Computed values

## isolated Sb atom on pristine Pnma-NiSi(010) (b < a, c)
r²SCAN+rVV10 results
remark: this method missed its lab check on barriers; probably depends on the cell's size; the thin slab distorts; the surface is metastable, as it has a lower form
adatom migration barrier for hopping in the most favorable direction: 0.529 eV
hopping diffusion barrier along the second easiest direction: 0.774 eV

## one adsorbed Ga atom on an Pt(111) substrate
r²SCAN+rVV10 results
remark: this method missed its lab check on barriers; the program warned about an electronic state
adatom migration barrier for hopping in the most favorable direction: 0.185 eV